Calculated properties

rev-vdW-DF2//r2SCAN+rVV10 gives the reaction AlCl3 → AlCl2* + Cl* at a full inhibitor layer of aniline (bound by aniline → C6H6N* + ½ H2; 1.9 per nm²) on Ru(0001) (clean surface) (1.57 nm² supercell) (remark: not checked against measurements) an adsorbed-product state energy with respect to the isolated reactants of -3.38 eV.
rev-vdW-DF2 gives the reaction MoHCp2* → MoCp2* + H* on Mo(110) (remark: this method puts whole depositions too far uphill) an energy of reaction with all species adsorbed separately of -0.12 eV.
RPBE//r2SCAN+rVV10 predicts that the reaction O-H* + O-GaEt2* → (O)2GaEt* + C2H6 (later ligand exchange; following O-H* + GaEt3 → O-GaEt2* + C2H6; the grafted Ga is bonded to one O and one OH of the surface) on amorphous SiO2 surface bearing 4.1 OH groups per nm² (1.45 nm² surface cell) (remark: not checked against measurements; one patch of a glass that a learned potential made) has a ΔE_rxn (separated products) of -0.73 eV, a pre-desorption reaction energy (to adsorbed products) of -0.61 eV and an E_des of the gaseous product of -0.12 eV.